Calculated properties

HSE06, on the structure from r2SCAN+rVV10 gives Cu4HfTe4 (No. 215) a high-frequency dielectric constant (HSE06) of 8.31.
HSE06, on the structure from r2SCANh predicts that Ag2ZnSiO4 (No. 7) has a high-frequency dielectric constant (HSE06) of 3.61.
HSE06, on the structure from r2SCAN+rVV10 predicts that Si2TeS2 (No. 9) has a high-frequency dielectric constant (HSE06) of 5.69.
HSE06, on the structure from r2SCAN predicts that Gd2Ni2O5 (No. 123) has a high-frequency dielectric constant (HSE06) of 5.93.
HSE06, on the structure from r2SCAN+rVV10 gives TlBSe3 (No. 9) a high-frequency dielectric constant (HSE06) of 7.26.
HSE06, on the structure from r2SCAN predicts that Ba4SrHf5O15 (R-3m) has a high-frequency dielectric constant (HSE06) of 4.06.
HSE06, on the structure from r2SCAN+rVV10 gives sulvanite-type copper tantalum selenide a high-frequency dielectric constant (HSE06) of 6.15.
HSE06, on the structure from r2SCAN gives perovskite samarium scandium oxide a high-frequency dielectric constant (HSE06) of 4.19.
HSE06, on the structure from r2SCAN gives calcite-type scandium orthoborate (No. 167) a high-frequency dielectric constant (HSE06) of 3.40.
HSE06, on the structure from r2SCAN+U predicts that pseudobrookite cobalt dititanate has a high-frequency dielectric constant (HSE06) of 4.81.
HSE06, on the structure from r2SCAN+rVV10 predicts that ZnAlON (No. 156) has a high-frequency dielectric constant (HSE06) of 3.90.
HSE06, on the structure from r2SCAN gives Hg3GeO4 (No. 1) a high-frequency dielectric constant (HSE06) of 4.47.